{"formula": "Sr3As2", "sg": "Immm", "case": "(010) surface, 8.9 Å film", "xc": "LDA", "ionization potential (IP) [eV]": 2.63}
{"formula": "trigonal Pt2AuZn7", "sg": "P3m1", "xc": "HSE", "remark": "doubtful: it includes the strain energy of another functional's geometry", "formation enthalpy [eV/atom]": -0.33}
{"formula": "monoclinic ordered Mg0.5Zn0.5S0.75Te0.25", "sg": "Cm", "case": "(010) face, t_film = 10.0 Å", "xc": "HSE", "calculated Eg^dir [eV]": 3.348}
{"formula": "monoclinic K2CdSnS4", "sg": "C2", "case": "I atom occupying a S lattice site (site 2 of 2), doped with 4.17% iodine", "xc": "r²SCAN0", "calculated energy gap between occupied and unoccupied states [eV]": 2.117, "cell spin magnetic moment [Bohr magnetons]": 1, "highest spin moment of any atom [Bohr magnetons]": 0.274}
{"formula": "Ba2CuZn3Sn4", "sg": "C222", "xc": "r²SCAN", "DOS within ~0.4 eV of EF [states/eV per atom]": 0.311}
{"formula": "tetragonal ordered Cd0.2Hg0.8Te", "sg": "I-4", "case": "neutral interstitial Te, 30-site supercell, all Δμ = 0 relative to the elemental phases", "xc": "GGA-PBEsol", "defect formation enthalpy ΔHf [eV]": 1.46}
{"formula": "monoclinic Sc6Ge2PTe3", "sg": "C2/m", "xc": "r²SCAN", "average volume per atom [A^3/atom]": 22.9}
{"formula": "tetragonal Fe6GaSi", "sg": "P4/mmm", "case": "In atom occupying a Ga lattice site, on 1 of 4 sublattice sites", "xc": "SOGGA11", "DOS within ~0.4 eV of EF [states/eV per atom]": 1.102, "spin polarisation in the vicinity of the Fermi level [%]": 7.75, "cell spin magnetic moment [Bohr magnetons]": 39.95, "highest spin moment of any atom [Bohr magnetons]": 2.486}
{"formula": "CaScMg4Cu4", "sg": "P-1", "xc": "r²SCAN", "formation enthalpy [eV/atom]": -0.05}
{"formula": "trigonal Pt2NiCuAl6", "sg": "P3m1", "case": "(11-20) face, t_film = 6.2 Å", "xc": "LDA", "remark": "doubtful: it includes the strain energy of another functional's geometry", "γ_surf [J m⁻²]": 1.79}
{"formula": "orthorhombic Ca2MgS3", "sg": "Immm", "case": "(010) face, t_film = 13.8 Å", "xc": "GGA-PBEsol", "ionization potential (IP) [eV]": 4.98}
{"formula": "Sr2CeIrO6", "sg": "P21/c", "case": "neutral Sr-on-Ir antisite, 40-atom cell, from the pure elements", "xc": "r²SCAN", "remark": "doubtful: it includes the strain energy of another functional's geometry", "defect formation enthalpy ΔHf [eV]": -2.32}